With DFT-r2SCAN, we obtain for tetragonal Ba2O in P4/nmm a shear modulus of 7 GPa and an elastic modulus of 19 GPa.